Zn4SiGe3O12 in R3, #146 | PBEsol | conduction-band effective mass: 0.25 m_0
Hf3Nb3TiC7 in Cm, #8, neutral V_C defect (site 2 of 7), 42-atom supercell, referenced to the pure elements | PBEsol | ΔE_f: -0.2 eV